Calculated properties

At the r2SCAN level, an O atom (bonded to 4 In; 3.29 Å from the defect) at an O vacancy (charge +2; the missing O was bonded to 3 In; nearest metals In at 2.2 Å, In at 2.3 Å, In at 2.3 Å, In at 3.6 Å and In at 3.6 Å) in amorphous In-Ga oxide (In:Ga = 3:1) (remark: not checked against measurements; a learned potential made the glass; without the cell's charged background, about 0.2 eV higher per unit of positive charge; with the core hole its sign may differ) shows an initial-state chemical shift of the O 1s binding energy from its mean in the defect-free film of -0.02 eV and an O 1s BE shift (initial state only, same atom, defective minus pristine) of 0.20 eV.
At the r2SCAN level, an O atom (bonded to 3 In and 1 Ga; 3.45 Å from the defect) at interstitial H (charge -1; as a hydroxyl; nearest metals In at 2.6 Å, In at 2.6 Å, Zn at 2.7 Å, Zn at 2.8 Å and Zn at 3.0 Å) in a-InGaZnO (In:Ga:Zn = 2:1:2) (remark: not checked against measurements; a learned potential made the glass; it may ionize in a larger cell; metals trap two of the electrons, and in HSE06 such forms are almost never as stable as charge +1; includes a lasting rearrangement of the glass; without the cell's charged background, about 0.2 eV higher per unit of positive charge; with the core hole its sign may differ) shows an initial-state chemical shift of the O 1s binding energy from its mean in the defect-free film of 0.16 eV and an O 1s BE shift (initial state only, same atom, defective minus pristine) of 0.18 eV.
At the r2SCAN level, an O atom (bonded to 2 In and 2 Ga; 3.50 Å from the defect) at interstitial H (charge -1; as a hydroxyl; nearest metals Ga at 2.5 Å, Ga at 2.6 Å, Ga at 2.6 Å, In at 2.9 Å and In at 2.9 Å) in amorphous In-Ga-Zn oxide (In:Ga:Zn = 2:3:1) (remark: not checked against measurements; a learned potential made the glass; it may ionize in a larger cell; metals trap two of the electrons, and in HSE06 such forms are almost never as stable as charge +1; without the cell's charged background, about 0.2 eV higher per unit of positive charge; with the core hole its sign may differ) shows an initial-state chemical shift of the O 1s binding energy from its mean in the defect-free film of 0.56 eV and an O 1s BE shift (initial state only, same atom, defective minus pristine) of -0.08 eV.
At the r2SCAN level, an O atom (bonded to 1 In and 2 Ga; 3.68 Å from the defect) at an O vacancy holding one H (charge -1; as H on metal; the missing O was bonded to 3 Ga; nearest metals Ga at 1.4 Å, Zn at 2.0 Å, Ga at 2.3 Å, Zn at 3.0 Å and Ga at 3.2 Å) in a-InGaZnO (In:Ga:Zn = 1:2:1) (remark: not checked against measurements; a learned potential made the glass; metals trap two of the electrons, and in HSE06 such forms are almost never as stable as charge +1; without the cell's charged background, about 0.2 eV higher per unit of positive charge; with the core hole its sign may differ) shows an initial-state chemical shift of the O 1s binding energy from its mean in the defect-free film of 0.18 eV and an O 1s BE shift (initial state only, same atom, defective minus pristine) of -0.06 eV.
According to r2SCAN, an O atom (bonded to 4 In; 3.14 Å from the defect) at an O vacancy (charge 0; the missing O was bonded to 3 In and 1 Zn; nearest metals In at 1.7 Å, In at 1.9 Å, Zn at 2.2 Å, In at 2.7 Å and In at 3.5 Å) in a-InGaZnO (In:Ga:Zn = 5:1:3) (remark: not checked against measurements; a learned potential made the glass; with the core hole its sign may differ) has an initial-state chemical shift of the O 1s binding energy from its mean in the defect-free film of 0.22 eV and an O 1s BE shift (initial state only, same atom, defective minus pristine) of -0.03 eV.
According to r2SCAN, an O atom (bonded to 3 In and 1 Zn; 3.18 Å from the defect) at interstitial H (charge -1; as H on metal; nearest metals Zn at 1.6 Å, Zn at 1.9 Å, Zn at 2.1 Å, Zn at 2.3 Å and Zn at 3.0 Å) in a-InGaZnO (In:Ga:Zn = 2:1:3) (remark: not checked against measurements; a learned potential made the glass; usually not the lowest form at this charge; without the cell's charged background, about 0.2 eV higher per unit of positive charge; with the core hole its sign may differ) has an initial-state chemical shift of the O 1s binding energy from its mean in the defect-free film of -0.31 eV and an O 1s BE shift (initial state only, same atom, defective minus pristine) of -0.28 eV.
At the r2SCAN level, an O atom (bonded to 1 In and 2 Ga; to 2 In and 2 Ga without the defect; 3.11 Å from the defect) at an O vacancy (charge +2; the missing O was bonded to 4 In; nearest metals In at 2.0 Å, In at 2.2 Å, In at 2.5 Å, Ga at 3.2 Å and In at 3.5 Å) in amorphous In-Ga-O with In:Ga = 1:2 (remark: not checked against measurements; a learned potential made the glass; includes a lasting rearrangement of the glass; without the cell's charged background, about 0.2 eV higher per unit of positive charge; with the core hole its sign may differ) shows an initial-state chemical shift of the O 1s binding energy from its mean in the defect-free film of 0.18 eV and an O 1s BE shift (initial state only, same atom, defective minus pristine) of -0.16 eV.
At the r2SCAN level, an O atom (bonded to 1 In, 2 Ga and 1 Zn; 3.08 Å from the defect) at an O vacancy holding one H (charge +1; as H on metal; the missing O was bonded to 2 Ga and 1 Zn; nearest metals Ga at 1.8 Å, Zn at 1.8 Å, Ga at 2.9 Å, Zn at 3.8 Å and Ga at 3.9 Å) in a-InGaZnO4 (remark: not checked against measurements; a learned potential made the glass; without the cell's charged background, about 0.2 eV higher per unit of positive charge; with the core hole its sign may differ) shows an initial-state chemical shift of the O 1s binding energy from its mean in the defect-free film of 0.65 eV and an O 1s BE shift (initial state only, same atom, defective minus pristine) of 0.12 eV.
According to r2SCAN, an O atom (of a hydroxyl; neighbours In at 2.12 Å (which has 6 O), In at 2.12 Å (5 O); H at 0.992 Å; 0.99 Å from the defect) at interstitial H (charge -1; as a hydroxyl; nearest metals In at 2.6 Å, In at 2.6 Å, In at 2.6 Å, In at 2.7 Å and In at 3.4 Å) in a-InGaZnO (In:Ga:Zn = 10:1:1) (remark: not checked against measurements; a learned potential made the glass; it may ionize in a larger cell; metals trap two of the electrons, and in HSE06 such forms are almost never as stable as charge +1; without the cell's charged background, about 0.2 eV higher per unit of positive charge; with the core hole its sign may differ) has an initial-state chemical shift of the O 1s binding energy from its mean in the defect-free film of 0.41 eV and an O 1s BE shift (initial state only, same atom, defective minus pristine) of 0.28 eV.
At the r2SCAN level, an O atom (bonded to 1 In and 3 Zn; 3.91 Å from the defect) at interstitial H (charge +1; as a hydroxyl; nearest metals Zn at 2.4 Å, Zn at 2.4 Å, Zn at 2.4 Å, Zn at 2.5 Å and Zn at 2.5 Å) in amorphous In-Zn-O with In:Zn = 1:5 (remark: not checked against measurements; a learned potential made the glass; without the cell's charged background, about 0.2 eV higher per unit of positive charge; with the core hole its sign may differ) shows an initial-state chemical shift of the O 1s binding energy from its mean in the defect-free film of 0.70 eV and an O 1s BE shift (initial state only, same atom, defective minus pristine) of 0.12 eV.
At the r2SCAN level, an O atom (bonded to 3 In and 1 Zn; 3.09 Å from the defect) at an O vacancy holding one H (charge -1; as H on metal; the missing O was bonded to 2 In and 2 Zn; nearest metals Zn at 1.9 Å, Zn at 2.0 Å, In at 2.2 Å, In at 2.4 Å and Zn at 3.3 Å) in amorphous In-Zn-O with In:Zn = 1:2 (remark: not checked against measurements; a learned potential made the glass; it may ionize in a larger cell; metals trap two of the electrons, and in HSE06 such forms are almost never as stable as charge +1; without the cell's charged background, about 0.2 eV higher per unit of positive charge; with the core hole its sign may differ) shows an initial-state chemical shift of the O 1s binding energy from its mean in the defect-free film of 0.08 eV and an O 1s BE shift (initial state only, same atom, defective minus pristine) of 0.14 eV.
According to r2SCAN, an O atom (bonded to 1 In and 2 Ga; 3.30 Å from the defect) at an O vacancy (charge 0; the missing O was bonded to 2 In, 1 Ga and 1 Zn; nearest metals Zn at 1.7 Å, Ga at 1.7 Å, In at 2.6 Å, In at 3.0 Å and In at 3.7 Å) in a-InGaZnO (In:Ga:Zn = 3:2:1) (remark: not checked against measurements; a learned potential made the glass; with the core hole its sign may differ) has an initial-state chemical shift of the O 1s binding energy from its mean in the defect-free film of -0.14 eV and an O 1s BE shift (initial state only, same atom, defective minus pristine) of -0.21 eV.
According to r2SCAN, an O atom (bonded to 3 In and 1 Zn; 3.26 Å from the defect) at an O vacancy holding one H (charge +1; as H on metal; the missing O was bonded to 3 In and 1 Zn; nearest metals Zn at 1.9 Å, In at 2.2 Å, In at 2.4 Å, In at 2.6 Å and In at 3.5 Å) in a-InGaZnO (In:Ga:Zn = 2:1:1) (remark: not checked against measurements; a learned potential made the glass; without the cell's charged background, about 0.2 eV higher per unit of positive charge; with the core hole its sign may differ) has an initial-state chemical shift of the O 1s binding energy from its mean in the defect-free film of -0.04 eV and an O 1s BE shift (initial state only, same atom, defective minus pristine) of -0.01 eV.
At the r2SCAN level, an O atom (of a hydroxyl; neighbours Zn at 2.08 Å (which has 5 O), In at 2.24 Å (5 O), Zn at 2.26 Å (5 O); H at 0.980 Å; 0.98 Å from the defect) at interstitial H (charge -1; as a hydroxyl; nearest metals Zn at 2.5 Å, Zn at 2.6 Å, In at 2.6 Å, In at 2.6 Å and In at 2.8 Å) in amorphous In-Zn oxide (In:Zn = 2:1) (remark: not checked against measurements; a learned potential made the glass; it may ionize in a larger cell; metals trap two of the electrons, and in HSE06 such forms are almost never as stable as charge +1; includes a lasting rearrangement of the glass; without the cell's charged background, about 0.2 eV higher per unit of positive charge; with the core hole its sign may differ) shows an initial-state chemical shift of the O 1s binding energy from its mean in the defect-free film of 0.50 eV and an O 1s BE shift (initial state only, same atom, defective minus pristine) of 0.59 eV.
At the r2SCAN level, an O atom (neighbours In at 2.08 Å (which has 5 O), In at 2.18 Å (6 O), In at 2.20 Å (5 O)) in a-In2O3 (defect-free, quenched sample 1) (remark: not checked against measurements; a learned potential made the glass) shows an initial-state chemical shift of the O 1s binding energy from its mean in the defect-free film of 0.02 eV.
According to r2SCAN, an O atom (bonded to 1 In and 2 Ga; 3.01 Å from the defect) at an O vacancy (charge +2; the missing O was bonded to 1 In, 1 Ga and 2 Zn; nearest metals In at 2.4 Å, Zn at 2.5 Å, Zn at 2.8 Å, Ga at 3.0 Å and Ga at 3.3 Å) in amorphous In-Ga-Zn oxide (In:Ga:Zn = 1:3:2) (remark: not checked against measurements; a learned potential made the glass; without the cell's charged background, about 0.2 eV higher per unit of positive charge; with the core hole its sign may differ) has an initial-state chemical shift of the O 1s binding energy from its mean in the defect-free film of 0.10 eV and an O 1s BE shift (initial state only, same atom, defective minus pristine) of 0.11 eV.
At the r2SCAN level, an O atom (bonded to 2 In and 2 Ga; 2.43 Å from the defect) at an O vacancy holding two H (charge 0; as two H on metals; the missing O was bonded to 3 In and 1 Zn; nearest metals Zn at 2.1 Å, In at 2.2 Å, In at 2.3 Å, In at 2.5 Å and Zn at 3.1 Å) in a-InGaZnO (In:Ga:Zn = 4:2:3) (remark: not checked against measurements; a learned potential made the glass; with the core hole its sign may differ) shows an initial-state chemical shift of the O 1s binding energy from its mean in the defect-free film of -0.14 eV and an O 1s BE shift (initial state only, same atom, defective minus pristine) of 0.01 eV.
According to r2SCAN, an O atom (bonded to 3 In and 1 Zn; 3.21 Å from the defect) at an O vacancy (charge +2; the missing O was bonded to 1 In, 1 Ga and 1 Zn; nearest metals In at 2.2 Å, Zn at 2.3 Å, Ga at 2.8 Å, Zn at 3.1 Å and Zn at 3.4 Å) in amorphous In-Ga-Zn oxide (In:Ga:Zn = 1:1:4) (remark: not checked against measurements; a learned potential made the glass; without the cell's charged background, about 0.2 eV higher per unit of positive charge; with the core hole its sign may differ) has an initial-state chemical shift of the O 1s binding energy from its mean in the defect-free film of 0.55 eV and an O 1s BE shift (initial state only, same atom, defective minus pristine) of 0.21 eV.
At the r2SCAN level, an O atom (bonded to 2 In and 2 Zn; 2.70 Å from the defect) at an O vacancy holding one H (charge +1; as H on metal; the missing O was bonded to 2 In and 2 Zn; nearest metals Zn at 1.9 Å, In at 2.0 Å, In at 2.2 Å, Zn at 2.4 Å and Zn at 3.0 Å) in a-InGaZnO (In:Ga:Zn = 5:1:6) (remark: not checked against measurements; a learned potential made the glass; without the cell's charged background, about 0.2 eV higher per unit of positive charge; with the core hole its sign may differ) shows an initial-state chemical shift of the O 1s binding energy from its mean in the defect-free film of 0.84 eV and an O 1s BE shift (initial state only, same atom, defective minus pristine) of 0.15 eV.
At the r2SCAN level, an O atom (bonded to 1 Ga and 2 Zn; 2.52 Å from the defect) at interstitial H (charge -1; as H on metal; nearest metals Zn at 1.7 Å, Ga at 1.7 Å, Zn at 2.9 Å, Zn at 3.0 Å and In at 3.3 Å) in a-InGaZnO (In:Ga:Zn = 1:1:2) (remark: not checked against measurements; a learned potential made the glass; usually not the lowest form at this charge; includes a lasting rearrangement of the glass; without the cell's charged background, about 0.2 eV higher per unit of positive charge; with the core hole its sign may differ) shows an initial-state chemical shift of the O 1s binding energy from its mean in the defect-free film of -0.36 eV and an O 1s BE shift (initial state only, same atom, defective minus pristine) of -0.12 eV.
According to r2SCAN, an O atom (bonded to 2 Ga and 1 Zn; 3.10 Å from the defect) at an O vacancy holding one H (charge -1; as H on metal; the missing O was bonded to 2 Ga and 2 Zn; nearest metals Ga at 1.4 Å, Ga at 1.7 Å, Ga at 2.1 Å, Ga at 3.0 Å and Ga at 3.6 Å) in amorphous Ga-Zn-O with Ga:Zn = 5:1 (remark: not checked against measurements; a learned potential made the glass; metals trap two of the electrons, and in HSE06 such forms are almost never as stable as charge +1; without the cell's charged background, about 0.2 eV higher per unit of positive charge; with the core hole its sign may differ) has an initial-state chemical shift of the O 1s binding energy from its mean in the defect-free film of 0.35 eV and an O 1s BE shift (initial state only, same atom, defective minus pristine) of -0.04 eV.
According to PBEsol on HSE06 geometries, the model's only O atom bonded to two Hf and one Ga in the amorphous HfO2 in a stack of a-HfO2 on a-InGaZn4O7 (remark: atoms' shifts narrowly missed their lab check; one small model of the interface; includes this model's interface dipole) has an O 1s binding energy shift in the initial-state approximation, relative to the average binding energy in the interior of the amorphous InGaZn4O7 of -0.58 eV.
According to r2SCAN, an O atom (bonded to 3 Ga; 2.48 Å from the defect) at interstitial H (charge -1; as a hydroxyl; nearest metals Ga at 2.4 Å, Ga at 2.5 Å, Ga at 2.5 Å, Ga at 2.6 Å and Ga at 2.9 Å) in a-Ga2O3 (remark: not checked against measurements; a learned potential made the glass; metals trap two of the electrons, and in HSE06 such forms are almost never as stable as charge +1; without the cell's charged background, about 0.2 eV higher per unit of positive charge; with the core hole its sign may differ) has an initial-state chemical shift of the O 1s binding energy from its mean in the defect-free film of -0.42 eV and an O 1s BE shift (initial state only, same atom, defective minus pristine) of -0.14 eV.
According to r2SCAN, an O atom (bonded to 1 In and 3 Zn; 3.30 Å from the defect) at an O vacancy (charge 0; the missing O was bonded to 4 Zn; nearest metals Zn at 1.5 Å, Zn at 1.9 Å, Zn at 2.2 Å, Zn at 2.3 Å and Zn at 3.3 Å) in amorphous In-Zn-O with In:Zn = 1:3 (remark: not checked against measurements; a learned potential made the glass; includes a lasting rearrangement of the glass; with the core hole its sign may differ) has an initial-state chemical shift of the O 1s binding energy from its mean in the defect-free film of -0.24 eV and an O 1s BE shift (initial state only, same atom, defective minus pristine) of -0.09 eV.